Relaxed structures from a DFT study of Cd on Al's site at the threading edge (a-type) dislocation in AlN (P63mc)

They can include metastable forms and reference structures, such as a clean host or a free molecule. Learned potentials proposed many of the starting structures, and made any amorphous part.

The defect in the dipole's cell (Al339CdN340, charge -1), relaxed in r2SCAN:
680
Lattice="26.4386 0 -0.0002 1.6211 26.9622 -0.0001 0 0 9.9566" pbc="T T T"
Al 22.193 16.143 0.054
Al 23.464 19.043 0.083
Al 20.938 19.072 0.078
N 8.982 9.061 1.824
N 19.341 16.482 1.85
N 25.05 16.452 1.848
N 18.914 0.217 1.898
N 22.187 0.187 1.897
N 25.483 0.267 1.897
N 2.368 0.42 1.897
N 15.614 0.354 1.899
N 12.293 0.543 1.9
N 5.695 0.585 1.899
N 8.994 0.649 1.9
N 20.566 2.835 1.895
N 23.81 2.846 1.895
N 0.644 2.94 1.897
N 17.317 2.909 1.897
N 3.959 3.101 1.899
N 14.025 3.066 1.9
N 7.321 3.301 1.902
N 10.674 3.283 1.902
N 19.003 5.521 1.894
N 22.189 5.484 1.892
N 25.383 5.527 1.894
N 15.796 5.637 1.899
N 2.171 5.651 1.899
N 12.521 5.848 1.907
N 5.464 5.868 1.907
N 8.983 6.246 1.934
N 20.658 8.182 1.883
N 23.727 8.181 1.884
N 17.61 8.28 1.885
N 26.783 8.28 1.885
N 3.338 8.475 1.882
N 14.624 8.468 1.883
N 11.752 8.743 1.86
N 6.208 8.761 1.859
N 19.207 10.942 1.876
N 22.193 10.87 1.874
N 25.182 10.935 1.875
N 1.684 11.138 1.879
N 16.271 11.144 1.879
N 4.588 11.385 1.874
N 13.368 11.38 1.874
N 7.485 11.627 1.86
N 10.477 11.623 1.861
N 20.714 13.584 1.854
N 23.672 13.575 1.854
N 17.811 13.821 1.874
N 26.58 13.803 1.873
N 3.053 14.041 1.877
N 14.899 14.047 1.877
N 5.983 14.247 1.873
N 11.973 14.248 1.873
N 8.98 14.317 1.871
N 22.194 16.18 1.908
N 1.511 16.701 1.876
N 16.437 16.721 1.876
N 4.459 16.891 1.877
N 13.491 16.9 1.877
N 7.464 16.99 1.878
N 10.49 16.992 1.878
N 20.9 19.177 1.936
N 23.5 19.154 1.939
N 26.301 19.347 1.86
N 18.077 19.377 1.861
N 2.836 19.522 1.877
N 15.103 19.545 1.877
N 5.889 19.634 1.882
N 12.058 19.647 1.882
N 8.976 19.678 1.883
N 20.379 21.882 1.881
N 23.939 21.854 1.888
N 27.313 22.046 1.891
N 17.03 22.093 1.891
N 4.149 22.208 1.889
N 13.78 22.248 1.89
N 7.373 22.303 1.89
N 10.574 22.318 1.89
N 22.165 24.487 1.9
N 18.833 24.605 1.899
N 25.497 24.552 1.899
N 2.396 24.716 1.895
N 15.511 24.795 1.896
N 5.703 24.871 1.894
N 12.23 24.929 1.895
N 8.974 24.955 1.895
Al 22.191 17.951 2.438
Al 22.198 20.676 2.405
Al 18.637 21.116 2.443
Al 25.701 21.075 2.443
Al 18.929 2.019 2.475
Al 22.188 1.988 2.475
Al 25.46 2.063 2.476
Al 2.329 2.213 2.476
Al 15.646 2.154 2.475
Al 5.667 2.389 2.476
Al 12.322 2.35 2.476
Al 8.995 2.465 2.476
Al 20.587 4.631 2.478
Al 23.793 4.641 2.478
Al 0.582 4.732 2.479
Al 17.376 4.705 2.479
Al 3.855 4.889 2.482
Al 14.123 4.86 2.481
Al 7.22 5.096 2.499
Al 10.782 5.075 2.503
Al 19.102 7.316 2.482
Al 22.192 7.278 2.48
Al 25.286 7.322 2.482
Al 1.913 7.443 2.485
Al 16.047 7.432 2.484
Al 4.904 7.634 2.486
Al 13.061 7.619 2.486
Al 7.722 7.939 2.495
Al 10.233 7.923 2.493
Al 20.681 9.973 2.479
Al 23.704 9.972 2.479
Al 17.682 10.077 2.48
Al 26.709 10.075 2.481
Al 3.218 10.275 2.48
Al 14.741 10.271 2.479
Al 6.116 10.537 2.477
Al 11.842 10.524 2.476
Al 8.98 10.762 2.475
Al 19.208 12.729 2.474
Al 22.191 12.652 2.473
Al 25.179 12.72 2.475
Al 1.664 12.938 2.477
Al 16.29 12.947 2.476
Al 4.577 13.175 2.477
Al 13.378 13.173 2.477
Al 7.497 13.38 2.479
Al 10.462 13.378 2.479
Al 20.686 15.347 2.472
Al 23.695 15.336 2.472
Al 17.824 15.62 2.47
Al 26.566 15.598 2.47
Al 3.037 15.836 2.476
Al 14.915 15.846 2.476
Al 5.984 16.023 2.478
Al 11.97 16.025 2.478
Al 8.978 16.089 2.479
Al 24.969 18.228 2.482
Al 19.419 18.265 2.481
Al 1.399 18.499 2.47
Al 16.544 18.521 2.47
Al 4.389 18.678 2.475
Al 13.556 18.688 2.475
Al 7.442 18.772 2.476
Al 10.51 18.775 2.476
Al 2.562 21.293 2.463
Al 15.359 21.321 2.464
Al 5.785 21.416 2.47
Al 12.157 21.431 2.47
Al 8.976 21.463 2.472
Al 23.841 23.642 2.46
Al 20.481 23.666 2.458
Al 27.202 23.828 2.466
Al 17.133 23.881 2.466
Al 4.081 23.992 2.47
Al 13.843 24.037 2.47
Al 7.354 24.092 2.472
Al 10.596 24.109 2.472
Al 22.166 26.299 2.47
Al 18.864 26.407 2.471
Al 25.468 26.352 2.471
Al 2.355 26.506 2.473
Al 15.543 26.594 2.472
Al 5.68 26.665 2.473
Al 12.247 26.731 2.473
Al 8.975 26.755 2.473
N 7.691 7.845 4.346
N 10.264 7.834 4.347
N 8.98 10.731 4.333
N 20.662 15.311 4.327
N 23.718 15.3 4.326
N 22.19 17.891 4.316
N 24.983 18.171 4.348
N 18.927 2.044 4.386
N 22.189 2.013 4.385
N 25.464 2.09 4.385
N 2.332 2.243 4.387
N 15.641 2.181 4.387
N 5.672 2.418 4.391
N 12.314 2.378 4.392
N 8.994 2.489 4.392
N 20.589 4.645 4.381
N 0.579 4.749 4.383
N 17.378 4.72 4.383
N 23.794 4.656 4.381
N 3.851 4.911 4.388
N 14.125 4.878 4.389
N 7.233 5.126 4.396
N 10.761 5.11 4.396
N 19.106 7.313 4.373
N 22.192 7.278 4.373
N 25.282 7.32 4.373
N 1.901 7.433 4.371
N 16.059 7.42 4.372
N 4.873 7.608 4.366
N 13.091 7.592 4.367
N 20.677 9.96 4.366
N 23.707 9.96 4.366
N 17.672 10.057 4.367
N 26.718 10.057 4.367
N 14.733 10.247 4.369
N 3.225 10.252 4.368
N 6.121 10.506 4.357
N 11.837 10.493 4.359
N 22.19 12.632 4.358
N 19.189 12.701 4.357
N 25.197 12.693 4.357
N 1.685 12.911 4.366
N 16.27 12.919 4.366
N 13.362 13.149 4.365
N 4.593 13.151 4.365
N 7.505 13.359 4.356
N 10.453 13.356 4.356
N 17.8 15.587 4.36
N 26.591 15.564 4.359
N 3.053 15.815 4.366
N 14.899 15.824 4.366
N 5.994 16.009 4.365
N 11.96 16.01 4.365
N 8.978 16.078 4.364
N 19.409 18.213 4.351
N 1.399 18.481 4.362
N 16.543 18.502 4.363
N 4.391 18.671 4.371
N 13.554 18.679 4.371
N 7.443 18.77 4.372
N 10.509 18.772 4.372
N 22.181 20.776 4.395
N 18.634 21.124 4.385
N 25.7 21.086 4.388
N 2.558 21.305 4.383
N 15.362 21.33 4.382
N 5.784 21.429 4.38
N 12.159 21.441 4.38
N 8.976 21.474 4.379
N 20.479 23.702 4.381
N 23.84 23.675 4.383
N 17.128 23.909 4.384
N 27.204 23.859 4.383
N 4.085 24.02 4.383
N 7.356 24.115 4.383
N 10.595 24.129 4.382
N 13.839 24.06 4.383
N 22.165 26.329 4.387
N 18.859 26.438 4.387
N 25.47 26.383 4.386
N 2.36 26.54 4.385
N 15.536 26.624 4.387
N 5.685 26.696 4.387
N 8.977 26.78 4.387
N 12.243 26.755 4.387
Al 5.449 5.876 4.941
Al 12.534 5.854 4.942
Al 8.981 6.302 4.864
Al 8.982 9.002 4.945
Al 22.193 16.154 4.907
Al 18.912 0.238 4.961
Al 22.187 0.208 4.962
Al 25.483 0.292 4.962
Al 2.368 0.448 4.963
Al 15.613 0.376 4.961
Al 5.696 0.609 4.961
Al 12.292 0.564 4.96
Al 8.994 0.668 4.96
Al 17.318 2.928 4.962
Al 20.567 2.853 4.963
Al 23.81 2.866 4.963
Al 0.642 2.963 4.962
Al 3.957 3.126 4.96
Al 14.026 3.088 4.96
Al 7.321 3.325 4.954
Al 10.674 3.308 4.954
Al 19.008 5.53 4.963
Al 22.189 5.495 4.963
Al 25.378 5.54 4.962
Al 15.807 5.646 4.958
Al 2.159 5.663 4.958
Al 20.658 8.182 4.966
Al 23.726 8.182 4.966
Al 17.613 8.274 4.966
Al 26.779 8.275 4.966
Al 3.33 8.46 4.967
Al 14.631 8.452 4.967
Al 6.212 8.725 4.958
Al 11.749 8.708 4.958
Al 19.2 10.931 4.967
Al 22.192 10.864 4.966
Al 25.188 10.925 4.967
Al 1.692 11.12 4.966
Al 16.262 11.125 4.966
Al 4.599 11.363 4.965
Al 13.358 11.358 4.965
Al 7.495 11.599 4.964
Al 10.466 11.595 4.964
Al 20.706 13.572 4.972
Al 23.679 13.564 4.973
Al 17.799 13.798 4.962
Al 26.591 13.78 4.963
Al 3.065 14.021 4.965
Al 14.888 14.027 4.964
Al 5.995 14.229 4.967
Al 11.962 14.229 4.967
Al 8.979 14.303 4.966
Al 19.339 16.441 4.968
Al 25.052 16.409 4.969
Al 1.511 16.684 4.963
Al 16.437 16.703 4.962
Al 4.462 16.878 4.968
Al 13.488 16.886 4.968
Al 7.466 16.982 4.968
Al 10.489 16.984 4.968
Al 23.463 19.023 4.955
Al 20.943 19.064 4.951
Al 26.262 19.319 4.98
Al 18.116 19.351 4.978
Al 2.816 19.513 4.97
Al 15.123 19.534 4.969
Al 5.882 19.633 4.968
Al 12.065 19.644 4.968
Al 8.976 19.679 4.968
Al 20.384 21.899 5.003
Al 23.92 21.865 4.993
Al 17.043 22.107 4.964
Al 27.298 22.063 4.965
Al 4.141 22.224 4.965
Al 7.371 22.317 4.965
Al 10.577 22.33 4.964
Al 13.788 22.259 4.964
Al 22.163 24.505 4.96
Al 18.837 24.622 4.962
Al 25.491 24.571 4.962
Al 2.392 24.741 4.963
Al 15.513 24.814 4.962
Al 5.702 24.894 4.963
Al 12.232 24.946 4.962
Al 8.975 24.973 4.963
N 22.194 15.918 6.699
N 11.752 8.743 6.838
N 6.208 8.761 6.837
N 8.982 9.061 6.803
N 7.485 11.627 6.839
N 10.477 11.623 6.839
N 20.691 13.534 6.845
N 23.695 13.525 6.844
N 8.98 14.317 6.85
N 23.583 19.322 6.756
N 20.829 19.353 6.756
N 18.911 0.224 6.876
N 22.189 0.194 6.875
N 25.486 0.272 6.875
N 2.368 0.42 6.875
N 15.61 0.36 6.876
N 12.292 0.544 6.878
N 5.695 0.585 6.877
N 8.994 0.649 6.879
N 20.566 2.837 6.873
N 23.811 2.848 6.873
N 0.645 2.941 6.875
N 17.315 2.911 6.875
N 3.959 3.1 6.877
N 14.024 3.068 6.877
N 7.321 3.3 6.88
N 10.674 3.283 6.88
N 19.002 5.519 6.872
N 22.189 5.482 6.87
N 25.384 5.526 6.872
N 15.794 5.637 6.877
N 2.172 5.65 6.877
N 12.52 5.849 6.886
N 5.465 5.868 6.886
N 8.983 6.246 6.912
N 20.656 8.177 6.862
N 23.728 8.176 6.862
N 17.607 8.275 6.862
N 26.786 8.275 6.862
N 3.339 8.474 6.86
N 14.623 8.468 6.861
N 19.199 10.926 6.853
N 22.193 10.855 6.85
N 25.19 10.919 6.853
N 1.686 11.137 6.858
N 16.269 11.144 6.859
N 4.589 11.385 6.852
N 13.367 11.38 6.852
N 17.808 13.82 6.854
N 26.583 13.801 6.853
N 3.056 14.04 6.854
N 14.896 14.047 6.854
N 5.984 14.247 6.851
N 11.972 14.248 6.851
N 19.355 16.485 6.852
N 25.037 16.453 6.851
N 1.512 16.698 6.851
N 16.436 16.719 6.852
N 4.46 16.89 6.856
N 13.491 16.9 6.856
N 7.465 16.99 6.856
N 10.49 16.992 6.856
N 26.327 19.345 6.853
N 18.056 19.379 6.853
N 2.841 19.52 6.857
N 15.1 19.543 6.858
N 5.891 19.634 6.86
N 12.057 19.647 6.86
N 8.976 19.678 6.861
N 20.35 21.95 6.879
N 23.944 21.913 6.882
N 27.309 22.048 6.87
N 17.029 22.097 6.87
N 4.148 22.208 6.869
N 13.78 22.248 6.869
N 7.372 22.303 6.868
N 10.574 22.319 6.868
N 22.163 24.509 6.876
N 18.826 24.626 6.877
N 25.501 24.567 6.877
N 2.395 24.717 6.873
N 15.51 24.798 6.874
N 5.703 24.871 6.873
N 12.23 24.929 6.874
N 8.974 24.955 6.873
Al 22.221 20.645 7.328
Al 22.191 12.635 7.447
Al 20.693 15.307 7.44
Al 23.689 15.294 7.442
Al 17.828 15.626 7.449
Al 26.564 15.602 7.45
Al 19.467 18.315 7.417
Al 24.928 18.27 7.42
Al 18.654 21.12 7.41
Al 25.676 21.071 7.407
Al 2.557 21.291 7.44
Al 15.362 21.32 7.44
Al 5.784 21.416 7.448
Al 12.158 21.431 7.449
Al 20.474 23.704 7.441
Al 23.84 23.677 7.443
Al 27.199 23.829 7.443
Al 17.133 23.884 7.443
Al 4.08 23.992 7.448
Al 13.843 24.038 7.448
Al 22.166 26.313 7.448
Al 18.858 26.42 7.449
Al 25.471 26.362 7.449
Al 15.542 26.596 7.45
Al 18.928 2.024 7.453
Al 22.188 1.992 7.453
Al 25.462 2.066 7.454
Al 2.329 2.213 7.455
Al 15.644 2.158 7.454
Al 5.667 2.389 7.455
Al 12.321 2.351 7.455
Al 8.995 2.465 7.454
Al 20.587 4.631 7.456
Al 23.794 4.641 7.456
Al 0.583 4.732 7.458
Al 17.375 4.706 7.457
Al 3.856 4.889 7.46
Al 14.122 4.861 7.46
Al 7.22 5.096 7.477
Al 10.781 5.076 7.481
Al 19.101 7.314 7.46
Al 22.192 7.276 7.458
Al 25.287 7.32 7.46
Al 1.915 7.441 7.463
Al 16.045 7.43 7.463
Al 4.905 7.634 7.465
Al 13.06 7.619 7.465
Al 7.722 7.939 7.473
Al 10.233 7.923 7.471
Al 20.678 9.967 7.456
Al 23.707 9.966 7.456
Al 17.676 10.069 7.459
Al 26.715 10.067 7.46
Al 3.22 10.274 7.458
Al 14.739 10.271 7.458
Al 6.117 10.536 7.455
Al 11.841 10.524 7.454
Al 8.98 10.762 7.453
Al 19.189 12.706 7.457
Al 25.197 12.697 7.457
Al 1.669 12.939 7.455
Al 16.286 12.949 7.454
Al 4.579 13.174 7.455
Al 13.377 13.172 7.455
Al 7.497 13.38 7.458
Al 10.461 13.377 7.457
Al 3.037 15.834 7.454
Al 14.915 15.844 7.453
Al 5.985 16.023 7.457
Al 11.97 16.025 7.457
Al 8.978 16.089 7.457
Cd 22.188 17.829 7.506
Al 1.405 18.491 7.453
Al 16.541 18.515 7.452
Al 4.392 18.677 7.453
Al 13.554 18.688 7.453
Al 7.443 18.772 7.454
Al 10.51 18.775 7.454
Al 8.976 21.463 7.45
Al 7.354 24.092 7.45
Al 10.596 24.109 7.45
Al 2.355 26.507 7.451
Al 5.68 26.665 7.451
Al 12.246 26.731 7.451
Al 8.975 26.755 7.451
N 4.873 7.608 9.344
N 13.091 7.592 9.345
N 7.691 7.845 9.325
N 10.264 7.834 9.325
N 20.676 9.959 9.345
N 23.708 9.959 9.345
N 17.672 10.057 9.347
N 26.719 10.057 9.347
N 14.733 10.248 9.347
N 3.225 10.253 9.347
N 6.121 10.506 9.336
N 11.837 10.494 9.337
N 8.98 10.731 9.311
N 22.19 12.625 9.333
N 19.185 12.701 9.341
N 25.201 12.693 9.34
N 1.683 12.915 9.344
N 16.271 12.923 9.345
N 13.362 13.149 9.344
N 4.593 13.152 9.343
N 7.505 13.359 9.334
N 10.453 13.356 9.334
N 20.696 15.32 9.325
N 23.684 15.309 9.325
N 17.813 15.596 9.336
N 26.578 15.574 9.336
N 3.048 15.815 9.345
N 14.903 15.823 9.345
N 5.993 16.009 9.344
N 11.961 16.01 9.344
N 8.978 16.078 9.343
N 24.943 18.216 9.308
N 19.445 18.256 9.308
N 1.396 18.477 9.346
N 16.546 18.499 9.346
N 4.39 18.67 9.35
N 13.555 18.679 9.35
N 18.927 2.045 9.364
N 22.189 2.014 9.363
N 25.464 2.091 9.363
N 2.332 2.243 9.365
N 15.641 2.182 9.366
N 5.672 2.418 9.37
N 12.314 2.378 9.37
N 8.994 2.489 9.37
N 20.589 4.645 9.36
N 0.58 4.75 9.361
N 17.378 4.72 9.362
N 23.794 4.657 9.359
N 3.852 4.911 9.366
N 14.125 4.879 9.367
N 7.233 5.126 9.374
N 10.76 5.11 9.374
N 19.106 7.313 9.351
N 22.192 7.278 9.351
N 25.283 7.32 9.351
N 1.901 7.433 9.35
N 16.059 7.42 9.351
N 7.442 18.77 9.35
N 10.509 18.772 9.35
N 22.2 20.726 9.405
N 18.636 21.134 9.361
N 25.696 21.095 9.362
N 2.556 21.305 9.361
N 15.363 21.33 9.36
N 5.784 21.428 9.358
N 12.159 21.44 9.358
N 8.976 21.473 9.357
N 20.48 23.718 9.368
N 23.838 23.688 9.369
N 17.127 23.912 9.362
N 27.205 23.862 9.362
N 4.084 24.02 9.361
N 7.356 24.115 9.361
N 10.596 24.129 9.361
N 13.839 24.06 9.361
N 22.165 26.334 9.367
N 18.857 26.442 9.367
N 25.471 26.386 9.366
N 2.36 26.541 9.364
N 15.536 26.625 9.366
N 5.685 26.696 9.365
N 8.977 26.78 9.365
N 12.243 26.755 9.365
N 22.189 17.876 9.638
Al 8.981 6.302 9.842
Al 18.912 0.24 9.94
Al 22.188 0.211 9.94
Al 25.484 0.294 9.941
Al 2.368 0.448 9.941
Al 15.612 0.378 9.941
Al 5.696 0.609 9.939
Al 12.292 0.565 9.939
Al 8.994 0.668 9.938
Al 17.317 2.929 9.941
Al 20.567 2.854 9.942
Al 23.81 2.867 9.941
Al 0.643 2.964 9.941
Al 3.957 3.126 9.939
Al 14.026 3.088 9.939
Al 7.321 3.325 9.932
Al 10.674 3.308 9.932
Al 19.008 5.53 9.941
Al 22.189 5.495 9.942
Al 25.379 5.54 9.941
Al 15.807 5.646 9.937
Al 2.159 5.663 9.937
Al 5.449 5.876 9.919
Al 12.534 5.854 9.92
Al 20.658 8.181 9.944
Al 23.726 8.182 9.944
Al 17.613 8.274 9.946
Al 26.779 8.276 9.946
Al 3.33 8.461 9.945
Al 14.631 8.452 9.945
Al 6.212 8.725 9.937
Al 11.749 8.708 9.937
Al 8.982 9.002 9.923
Al 19.2 10.931 9.947
Al 22.192 10.862 9.945
Al 25.188 10.925 9.947
Al 1.692 11.123 9.944
Al 16.263 11.127 9.944
Al 4.599 11.363 9.944
Al 13.358 11.358 9.944
Al 7.495 11.599 9.942
Al 10.466 11.595 9.942
Al 20.707 13.568 9.936
Al 23.678 13.56 9.937
Al 17.801 13.804 9.94
Al 26.59 13.787 9.941
Al 3.065 14.021 9.944
Al 14.888 14.027 9.944
Al 5.994 14.229 9.945
Al 11.962 14.229 9.945
Al 8.979 14.303 9.944
Al 25.035 16.435 9.921
Al 19.356 16.466 9.919
Al 1.507 16.682 9.944
Al 16.441 16.701 9.943
Al 4.46 16.877 9.946
Al 13.49 16.885 9.946
Al 7.465 16.981 9.946
Al 10.489 16.983 9.946
Al 26.26 19.327 9.933
Al 18.117 19.357 9.933
Al 2.814 19.513 9.947
Al 15.124 19.534 9.946
Al 5.882 19.633 9.947
Al 12.066 19.644 9.946
Al 8.976 19.678 9.946
Al 20.374 21.912 9.95
Al 23.927 21.874 9.946
Al 17.043 22.11 9.938
Al 27.297 22.066 9.938
Al 4.141 22.223 9.941
Al 7.371 22.317 9.943
Al 10.577 22.33 9.943
Al 13.789 22.259 9.941
Al 22.164 24.513 9.942
Al 18.834 24.627 9.942
Al 25.493 24.575 9.941
Al 2.392 24.742 9.94
Al 15.513 24.815 9.94
Al 5.702 24.894 9.941
Al 12.232 24.946 9.94
Al 8.975 24.973 9.941
